Computed values

compound, system, method, remark, result
water-induced In–As bond scission in aqueous InCl2(H2O)-AsH2 (a molecular model of InAs), "+3 explicit H2O, pure H2O, hydrolysis", ωB97M-V/SMD//B3LYP-D4, this method missed its lab check; includes the metal's uptake of water; the metal may hold too few waters, "electronic energy change on forming the reactant complex from the isolated reactants -46.6 kJ/mol; electronic energy of the first transition state relative to the separated reactants (H transfer) 50.6 kJ/mol; electronic energy of the intermediate relative to the separated reactants (with the bond whole and no new group other than water on the metal) -5.9 kJ/mol; TS2 electronic energy (In-As bond breaks, vs. free reactants) 7.0 kJ/mol; product complex (PC) electronic energy relative to infinitely separated reactants 2.8 kJ/mol"
aqueous-phase scission of the scandium–oxygen bond in Sc(OH)F(H2O)-OSc(OH)2(H2O) (a molecular model for Sc2O3) by the HF2⁻ ion, "explicit solvation by 3 further H2O, 1 mol dm⁻³ etchant, mechanism in which the metal first coordinates the new ligand", ωB97M-V/SMD//B3LYP-D4, "this method missed its lab check; includes the metal's uptake of water; the metal may hold too few waters; forms with a further bridge, which can be much lower, were left out", "electronic energy change on forming the reactant complex from the isolated reactants -153.5 kJ/mol; TS1 electronic energy relative to the free reactants (Sc-F bond forms) -144.3 kJ/mol; electronic energy of intermediate I1 (bond retained, non-aqua ligand newly attached to the metal) measured from the separated-reactant limit -213.9 kJ/mol; Eel(TS2, Sc–F forming) − Eel(separated reactants) -172.3 kJ/mol; electronic energy, with respect to the isolated reactants, of the second intermediate with the bond unbroken and a new group other than H2O bound to the metal centre -240.0 kJ/mol; electronic energy of the third saddle point (Sc-O breaking) relative to the separated-reactant limit -186.0 kJ/mol"
the aqueous cleavage of the Si-N bond of Si(NHSiH3)2F-NHSiH3 (a cluster model of silicon nitride) by water (helped by H3PO4), "3 further explicit waters, etchant at 1 mol/L, associative path", ωB97M-V/SMD//B3LYP-D4, this method missed its lab check, "electronic energy change on forming the reactant complex from the isolated reactants -36.6 kJ/mol; ΔEel (separated reactants → INT1 adduct) -40.9 kJ/mol; electronic energy of TS2 (2 H transfers) relative to the separated reactants -27.4 kJ/mol; relative electronic energy of the second intermediate (adduct, separated reactants set to zero) -75.7 kJ/mol; electronic energy of the third transition state (hydrogen transfer) with respect to the separated reactants -39.7 kJ/mol; electronic energy change from the isolated reactants to intermediate 3 (adduct) -71.7 kJ/mol"
the aqueous cleavage of the Si-O bond of Si(OSiH3)3-OH (a cluster model of SiO2) by HF with acetic acid, "3 further explicit waters, etchant at 1 mol/L, its parts already together, associative path", ωB97M-V/SMD//B3LYP-D4, this method missed its lab check, "electronic energy change on forming the reactant complex from the isolated reactants -41.2 kJ/mol; electronic energy of TS1 (Si–F bond formation and H transfer) relative to the separated reactants -28.3 kJ/mol; ΔEel (separated reactants → INT1 adduct) -40.8 kJ/mol; relative electronic energy of TS2 (H transfer, separated reactants as zero) -32.3 kJ/mol; relative electronic energy of the second intermediate (adduct, separated reactants set to zero) -53.4 kJ/mol; electronic energy of the third saddle point (Si-O breaking) relative to the separated-reactant limit -44.9 kJ/mol"
attack by two HF(aq) on the SiN_x model cluster Si(NHSiH3)2F-NHSiH3 with rupture of the Si–N bond, "associative mechanism, 3 additional explicit waters, preformed etchant complex at 1 mol/L", ωB97M-V/SMD//B3LYP-D4, this method missed its lab check, "electronic energy change on forming the reactant complex from the isolated reactants -22.2 kJ/mol; TS1 electronic energy relative to the free reactants (Si-F bond forms) -16.6 kJ/mol; ΔEel (separated reactants → INT1 adduct) -84.6 kJ/mol; relative electronic energy of the second intermediate (adduct, separated reactants set to zero) -84.5 kJ/mol; TS2 electronic energy (Si-N bond breaks, vs. free reactants) -54.7 kJ/mol; product complex (PC) electronic energy relative to infinitely separated reactants -138.6 kJ/mol"
the aqueous cleavage of the Si-N bond of SiF3-N(SiH3)2 (a cluster model of silicon nitride) by F⁻, "3 further explicit waters, etchant at 1 mol/L, associative path", ωB97M-V/SMD//B3LYP-D4, this method missed its lab check, "electronic energy change on forming the reactant complex from the isolated reactants -24.9 kJ/mol; ΔEel (separated reactants → INT1 adduct) -109.0 kJ/mol; Eel(TS2, Si–O forming) − Eel(separated reactants) -87.8 kJ/mol; relative electronic energy of the second intermediate (adduct, separated reactants set to zero) -104.0 kJ/mol; E(TS3) − E(separated reactants) for the step with 3 H transfers -49.0 kJ/mol; electronic energy change from the isolated reactants to intermediate 3 (adduct) -119.8 kJ/mol"
aqueous cleavage of the Si-O bond of Si(OSi(OH)3)(OH)2-OSi(OH)3 (a cluster model of SiO2) by acid hydrolysis with H3O⁺, "3 added explicit waters, c(etchant) = 1 mol/L, along the associative path", ωB97M-V/SMD//B3LYP-D4, "this method missed its lab check; probably too high, as the hydronium must stay beside the bond", "electronic energy change on forming the reactant complex from the isolated reactants -59.9 kJ/mol; TS1 electronic energy relative to the free reactants (Si-O bond forms) -2.7 kJ/mol; electronic energy of the adduct intermediate relative to the separated reactants -8.0 kJ/mol; electronic energy at the second saddle point (breaking Si···O bond, 2 transfers of H) with the separated reactants taken as zero 17.0 kJ/mol; product complex (PC) electronic energy relative to infinitely separated reactants -36.5 kJ/mol"
HF-induced splitting of SiF3-OSiH3 (SiO2 model cluster) at its Si–O bond with H3O⁺ as co-reactant under aqueous conditions, "associative mechanism, 3 additional explicit waters, preformed etchant complex at 1 mol/L", ωB97M-V/SMD//B3LYP-D4, this method missed its lab check, "electronic energy change on forming the reactant complex from the isolated reactants -31.5 kJ/mol; electronic energy of TS1 (Si–F bond formation and H transfer) relative to the separated reactants -27.3 kJ/mol; ΔEel (separated reactants → INT1 adduct) -52.5 kJ/mol; relative electronic energy of TS2 (H transfer, separated reactants as zero) -30.9 kJ/mol; relative electronic energy of the second intermediate (adduct, separated reactants set to zero) -36.1 kJ/mol; electronic energy of the third saddle point (Si-O breaking) relative to the separated-reactant limit -22.7 kJ/mol"
rupture of the Si–O linkage of Si(OH)2F-OSi(OH)3 (a molecular model of SiO2) on attack by HF together with H3PO4 in water, "associative mechanism, 3 additional explicit waters, preformed etchant complex at 1 mol/L", ωB97M-V/SMD//B3LYP-D4, this method missed its lab check, "electronic energy change on forming the reactant complex from the isolated reactants -57.5 kJ/mol; electronic energy of TS1 (Si–F bond formation and H transfer) relative to the separated reactants -38.6 kJ/mol; ΔEel (separated reactants → INT1 adduct) -61.2 kJ/mol; relative electronic energy of TS2 (H transfer, separated reactants as zero) -36.8 kJ/mol; relative electronic energy of the second intermediate (adduct, separated reactants set to zero) -43.6 kJ/mol; electronic energy of the third saddle point (Si-O breaking) relative to the separated-reactant limit -47.2 kJ/mol"
wet-chemical oxidation of the Si-H bond in a Si(GeH3)2(SiH3)-H cluster representing SiGe by aqueous HO2⁻, "3 additional explicit water molecules, 1 M etchant, stepwise oxidation", ωB97M-V/SMD//B3LYP-D4, this method missed its lab check, electronic energy change on forming the reactant complex from the isolated reactants -32.3 kJ/mol; TS1 electronic energy relative to the free reactants (Si-O bond forms) -23.5 kJ/mol; electronic energy of the adduct intermediate relative to the separated reactants -38.4 kJ/mol; product complex (PC) electronic energy relative to infinitely separated reactants -463.7 kJ/mol
wet-etch step in which aqueous HF2⁻ cleaves the Si-Si dimer bond of Si(OH)-Si on the H-capped nine-atom Si(100) cage representing silicon, "3 added explicit waters, c(etchant) = 1 mol/L, along the associative path", ωB97M-V/SMD//B3LYP-D4, this method missed its lab check, "electronic energy change on forming the reactant complex from the isolated reactants -46.3 kJ/mol; ΔE_elec of TS1 (Si–F formation, 2 H transfers) vs. separated reactants -15.0 kJ/mol; ΔEel (separated reactants → INT1 adduct) -31.0 kJ/mol; electronic energy change from the separated reactants to the second transition state, in which the Si–Si bond is cleaved -26.4 kJ/mol; ΔE_elec of INT2 (bond broken, new group on the center) vs. separated reactants -32.5 kJ/mol; electronic energy of the third transition state (hydrogen transfer) with respect to the separated reactants -1.8 kJ/mol"
aqueous cleavage of the Sb-O bond of Sb(OH)2-OSb(OH)2 (a cluster model of the native oxide of a III-V compound of Sb) by water, "neat H₂O, associative path, 3 added explicit H₂O", ωB97M-V/SMD//B3LYP-D4, this method missed its lab check, "electronic energy change on forming the reactant complex from the isolated reactants -44.8 kJ/mol; TS1 electronic energy relative to the free reactants (Sb-O bond forms) -33.7 kJ/mol; ΔEel (separated reactants → INT1 adduct) -37.9 kJ/mol; relative electronic energy of TS2 (H transfer, separated reactants as zero) 20.7 kJ/mol; relative electronic energy of the second intermediate (adduct, separated reactants set to zero) 16.2 kJ/mol; E(TS3) − E(separated reactants) for the step with 2 H transfers 31.4 kJ/mol"
aqueous-phase scission of the silicon–germanium bond in SiH(SiH3)2-GeH3 (a molecular model for SiGe) by the HF2⁻ ion, "3 added explicit waters, c(etchant) = 1 mol/L, along the associative path", ωB97M-V/SMD//B3LYP-D4, this method missed its lab check, "electronic energy change on forming the reactant complex from the isolated reactants -21.9 kJ/mol; TS1 electronic energy relative to the free reactants (Si-F bond forms) 4.1 kJ/mol; electronic energy of the adduct intermediate relative to the separated reactants 2.5 kJ/mol; electronic energy at the second saddle point (breaking Si···Ge bond, 2 transfers of H) with the separated reactants taken as zero 65.7 kJ/mol; product complex (PC) electronic energy relative to infinitely separated reactants -87.2 kJ/mol"
aqueous Ga-Sb scission with H3PO4 as the etching species (Ga(OH)2(H2O)-SbH2 cluster for GaSb), "explicit solvation by 3 further H2O, 1 mol dm⁻³ etchant, mechanism in which the metal first coordinates the new ligand", ωB97M-V/SMD//B3LYP-D4, this method missed its lab check; includes the metal's uptake of water; the metal may hold too few waters, "electronic energy change on forming the reactant complex from the isolated reactants -98.8 kJ/mol; TS1 electronic energy relative to the free reactants (Ga-O bond forms) -69.5 kJ/mol; electronic energy of intermediate I1 (bond retained, non-aqua ligand newly attached to the metal) measured from the separated-reactant limit -105.4 kJ/mol; electronic energy of TS2 (2 H transfers) relative to the separated reactants -1.7 kJ/mol; electronic energy, with respect to the isolated reactants, of the second intermediate with the bond unbroken and a new group other than H2O bound to the metal centre -42.0 kJ/mol; electronic energy of the third saddle point (Ga-Sb breaking) relative to the separated-reactant limit -35.6 kJ/mol"
the aqueous cleavage of the Ge-H bond of GeH2(GeH3)-H (a cluster model of germanium) by HF2⁻, "3 further explicit waters, etchant at 1 mol/L, direct path with no adduct", ωB97M-V/SMD//B3LYP-D4, this method missed its lab check, "electronic energy change on forming the reactant complex from the isolated reactants -18.9 kJ/mol; electronic energy of the transition state relative to the separated reactants (Ge-F forms, Ge-H breaks and H transfer) 84.1 kJ/mol; product complex (PC) electronic energy relative to infinitely separated reactants -20.3 kJ/mol"
splitting of Ge(OH)3-OSiH3 (model cluster for the oxide of SiGe) at its Ge–O bond by HF together with H3O⁺ in aqueous medium, "associative mechanism, 3 additional explicit waters, preformed etchant complex at 1 mol/L", ωB97M-V/SMD//B3LYP-D4, this method missed its lab check, "electronic energy change on forming the reactant complex from the isolated reactants -46.7 kJ/mol; electronic energy of TS1 (Ge–F bond formation and H transfer) relative to the separated reactants -39.2 kJ/mol; ΔEel (separated reactants → INT1 adduct) -61.6 kJ/mol; relative electronic energy of TS2 (H transfer, separated reactants as zero) -58.6 kJ/mol; relative electronic energy of the second intermediate (adduct, separated reactants set to zero) -64.7 kJ/mol; electronic energy of the third saddle point (Ge-O breaking) relative to the separated-reactant limit -51.0 kJ/mol"
the aqueous cleavage of the Ge-Si bond of GeF3-SiH3 (a cluster model of SiGe) by HF2⁻, "3 further explicit waters, etchant at 1 mol/L, associative path", ωB97M-V/SMD//B3LYP-D4, this method missed its lab check, "electronic energy change on forming the reactant complex from the isolated reactants -28.0 kJ/mol; ΔEel (separated reactants → INT1 adduct) -75.7 kJ/mol; electronic energy of the second transition state relative to the separated reactants (Ge-F forms and H transfer) -64.1 kJ/mol; relative electronic energy of the second intermediate (adduct, separated reactants set to zero) -74.4 kJ/mol; ΔEel(TS3, Ge–Si cleavage + H transfer) vs. separated reactants 71.5 kJ/mol; product complex (PC) electronic energy relative to infinitely separated reactants -110.3 kJ/mol"
reaction in which peracetic acid oxidizes the Si–Ge bond of the SiGe model cluster Si(GeH3)2(OH)–GeH3 in water, "3 additional explicit water molecules, 1 M etchant, stepwise oxidation", ωB97M-V/SMD//B3LYP-D4, this method missed its lab check, "electronic energy change on forming the reactant complex from the isolated reactants -43.1 kJ/mol; ΔE_elec of TS1 (Si–O formation, 2 H transfers) vs. separated reactants 17.5 kJ/mol; electronic energy of the adduct intermediate relative to the separated reactants 9.6 kJ/mol; electronic energy of the second transition state relative to the separated reactants (Ge-O forms, Si-Ge breaks and O-O breaks) 23.4 kJ/mol; product complex (PC) electronic energy relative to infinitely separated reactants -497.7 kJ/mol"
aqueous cleavage of the Ge-Ge bond of Ge(GeH3)(OH)2-GeH3 (a cluster model of germanium) by F⁻ with NH4⁺, "associative mechanism, 3 additional explicit waters, preformed etchant complex at 1 mol/L", ωB97M-V/SMD//B3LYP-D4, this method missed its lab check, "electronic energy change on forming the reactant complex from the isolated reactants -51.8 kJ/mol; TS1 electronic energy relative to the free reactants (Ge-F bond forms) -18.4 kJ/mol; ΔEel (separated reactants → INT1 adduct) -30.6 kJ/mol; electronic energy change from the separated reactants to the second transition state, in which the Ge–Ge bond is cleaved 42.5 kJ/mol; ΔE_elec of INT2 (bond broken, new group on the center) vs. separated reactants 36.6 kJ/mol; electronic energy of the third transition state (hydrogen transfer) with respect to the separated reactants 67.0 kJ/mol"
"the aqueous cleavage of the Si-O bond of Si(OH)-O at a corner of the cage Si4O6, whose other corners bear H (a cluster model of SiO2) by HF", "3 further explicit waters, etchant at 1 mol/L, associative path", ωB97M-V/SMD//B3LYP-D4, this method missed its lab check, "electronic energy change on forming the reactant complex from the isolated reactants -27.1 kJ/mol; TS1 electronic energy relative to the free reactants (Si-F bond forms) -13.2 kJ/mol; electronic energy of the adduct intermediate relative to the separated reactants -43.2 kJ/mol; ΔE(TS2, Si–O cleavage + H transfer) vs. separated reactants -31.8 kJ/mol; product complex (PC) electronic energy relative to infinitely separated reactants -114.2 kJ/mol"
the aqueous oxidation of the Si-Si bond of SiH2(OH)-SiH2OH (a cluster model of silicon) by H2O2, "3 further explicit waters, etchant at 1 mol/L, multistep oxidation", ωB97M-V/SMD//B3LYP-D4, this method missed its lab check, "electronic energy change on forming the reactant complex from the isolated reactants -47.4 kJ/mol; ΔE_elec of TS1 (Si–O formation, 3 H transfers) vs. separated reactants 23.8 kJ/mol; ΔEel (separated reactants → INT1 adduct) 22.1 kJ/mol; electronic energy of TS2 (2 H transfers) relative to the separated reactants 25.9 kJ/mol; relative electronic energy of the second intermediate (adduct, separated reactants set to zero) -25.4 kJ/mol; electronic energy of the third transition state relative to the separated reactants (2 Si-O bonds form, Si-Si breaks, O-O breaks and 2 H transfers) 39.4 kJ/mol"
"SiH2(OSiH3)–OSiH3 + OH⁻ reaction in water (Si–O cleavage, cluster model of HSQ)", "3 added explicit waters, c(etchant) = 1 mol/L, along the associative path", ωB97M-V/SMD//B3LYP-D4, this method missed its lab check, "electronic energy change on forming the reactant complex from the isolated reactants -23.8 kJ/mol; electronic energy of TS1 (Si–O bond formation and H transfer) relative to the separated reactants -24.0 kJ/mol; electronic energy of the adduct intermediate relative to the separated reactants -83.2 kJ/mol; TS2 electronic energy (Si-O bond breaks, vs. free reactants) -58.8 kJ/mol; product complex (PC) electronic energy relative to infinitely separated reactants -75.8 kJ/mol"
"aqueous cleavage of the Si-N bond of SiH-NH at a corner of the cage Si4(NH)6, whose other corners bear H (a cluster model of silicon nitride) by acid hydrolysis with H3O⁺", "3 added explicit waters, c(etchant) = 1 mol/L, along the associative path", ωB97M-V/SMD//B3LYP-D4, this method missed its lab check, "electronic energy change on forming the reactant complex from the isolated reactants -73.9 kJ/mol; ΔEel (separated reactants → INT1 adduct) -91.0 kJ/mol; ΔE(TS2, Si–N cleavage + H transfer) vs. separated reactants -86.5 kJ/mol; product complex (PC) electronic energy relative to infinitely separated reactants -184.5 kJ/mol"
"aqueous cleavage of the Ga-O bond of Ga(OH)2(H2O)-OZn(OH)(H2O)2 (a cluster model of an oxide of In, Ga, Zn or Sn, such as IGZO or ITO) by acid hydrolysis with H3O⁺", "with 3 extra water molecules treated explicitly, 1 mol L⁻¹ etchant, via hydrolysis", ωB97M-V/SMD//B3LYP-D4, "this method missed its lab check; includes the metal's uptake of water; the metal may hold too few waters; forms with a further bridge, which can be much lower, were left out", electronic energy change on forming the reactant complex from the isolated reactants -128.4 kJ/mol; classical barrier height for Ga–O bond rupture relative to separated reactants -58.2 kJ/mol; product complex (PC) electronic energy relative to infinitely separated reactants -110.5 kJ/mol